Calculated properties

Formula; Space group; Theory; Result
rhombohedral perovskite cesium germanium triiodide; -; r²SCAN+rVV10, averaged at 300 K; mean hole effective mass m_h* 0.13 m₀
Li2Sc3O5; C2/m; DFT (r2SCAN); cell volume per atom 10.1 A^3/atom